DFT results

r2SCAN, with independent particles predicts that Hf2Te (P63/mmc) has a film's extinction coefficient k at 365 nm of 2.72 and a film's refractive index n at 365 nm of 3.15. anisotropic Eliashberg theory in r2SCAN gives SrMg2Zn3 intermetallic (#191) (spin-orbit: if heavy) a superconducting temperature by anisotropic Eliashberg theory in r2SCAN, with any correction for spin-orbit coupling of 2.1 K. HSE06 with spin-orbit coupling gives CuPt-ordered Ga0.5Al0.5As a calculated band gap of 1.66 eV. Boltzmann equation in r2SCAN predicts that GdInO3 (gadolinium indate) (#185) (remark: without scattering by spins) has a ratio of the best direction's lattice thermal conductivity to the worst's at 300 K by the Boltzmann equation in r2SCAN of 1.14, a lattice thermal conductivity in its worst direction at 300 K by the Boltzmann equation in r2SCAN of 11.65 W/(m K), a mean lattice thermal conductivity at 300 K by the Boltzmann equation in r2SCAN of 12.18 W/(m K) and a mean lattice thermal conductivity in r2SCAN at 300 K in grains of 20 nm of 3.08 W/(m K). HSE06 predicts that TlPbCuAs2S5 (P-1) has a magnetic moment of 0.00 μB per atom. isotropic Eliashberg theory in PBEsol predicts that ZnAl intermetallic (#166) has a superconducting temperature by isotropic Eliashberg theory of 0.6 K. r2SCAN+rVV10 predicts that the (021) face of barium bismuth indium sulfide (Ba2BiInS5) (#36) has a surface energy of 0.68 J/m². r2SCAN gives the (011) face of orthorhombic silver indium sulfide a surface energy of 0.45 J/m². r2SCAN, with independent particles gives ZrTa2N (P4/nmm) a film's extinction coefficient k at 365 nm of 2.01 and a film's refractive index n at 365 nm of 2.28. r2SCAN+U predicts that GeVO4 (#65) has a volume of 9.6 Å³ per atom. r2SCAN gives manganese cobalt boride (Mn2CoB2) (#65) a shear modulus of 162 GPa and a Young's modulus of 391 GPa. DD-RSH-CAM with spin-orbit coupling predicts that cesium sodium hafnium telluride (CsNaHfTe3) (#15) has a calculated band gap of 2.24 eV. Boltzmann equation in r2SCAN gives K4GaAl2Si3O12Br (#9) a share of the lattice thermal conductivity that is tunnelling between modes at 300 K by the Boltzmann equation in r2SCAN of 38.23 % and a mean width of the phonons, as a share of their frequency, in r2SCAN at 300 K of 3.5 %. r2SCAN predicts that calcium bismuth oxide (Ca3Bi4O12) (#229) has a root-mean-square Fermi velocity of 8.41 10⁵ m/s, a plasma frequency along a of 3.04 eV, a plasma frequency along b of 3.04 eV and a plasma frequency along c of 3.04 eV. r2SCAN+rVV10 predicts that the (10-1) face of barium zinc fluoride (Ba2Zn3F10) (#12) has a surface energy of 0.74 J/m². r2SCAN, from the optical spectrum gives ScHf3N4 (Pm-3m) a plasma energy of the free electrons of 8.10 eV. r2SCAN predicts that calcium cobalt carbide (CaCoC) (#14) has a density of 4.29 g/cm³, an energy above competing phases of 34 meV/atom, a cohesive energy of 4.93 eV/atom and a states at Fermi level of 0.14 per eV per atom. Meep, on r2SCAN with the gap of HSE06 predicts that TiMo(PO4)3 (Cc) has an efficiency of a flat lens's zone at 633 nm of 32.6 %. Boltzmann equation in the hybrid HSE06, with Te's mass set to 32 predicts that LaTeCl (#129) (temperature: 300, grain: 20, mass of: Te, mass: 32.0) has a mean lattice thermal conductivity at 300 K by the Boltzmann equation in HSE06, with one element's mass changed of 3.20 W/(m K), a lattice thermal conductivity in its best direction at 300 K by the Boltzmann equation in HSE06, with one element's mass changed of 3.45 W/(m K), a lattice thermal conductivity in its worst direction at 300 K by the Boltzmann equation in HSE06, with one element's mass changed of 2.70 W/(m K), a ratio of the best direction's lattice thermal conductivity to the worst's at 300 K by the Boltzmann equation in HSE06, with one element's mass changed of 1.27, a mean lattice thermal conductivity with one isotope of each element at 300 K by the Boltzmann equation in HSE06, with one element's mass changed of 3.23 W/(m K) and a mean width of the phonons, as a share of their frequency, at 300 K by the Boltzmann equation in HSE06, with one element's mass changed of 2.32 %. G0W0 with the Bethe-Salpeter equation (from r2SCAN) predicts that Li2ZrN2 (lithium zirconium nitride) (#164) has an energy of the lowest direct exciton by G0W0 and the Bethe-Salpeter equation of 3.47 eV and a calculated binding energy of the exciton that the optical gap counts of 0.21 eV. HSE06 with spin-orbit coupling where it matters, over all directions gives indium fluoride (In2F3) (#12) an electron effective mass of 0.56 electron masses. r2SCAN gives the (201) face of NaYSiO4 (sodium yttrium orthosilicate) (#62) a surface energy of 1.11 J/m². HSE06 with spin-orbit coupling where it matters, over all directions gives CuAl3As2Te2 (P-4m2) an electron effective mass of 0.41 electron masses. r2SCAN predicts that Zn2GeS4 (#121) has a formation energy of -0.72 eV per atom.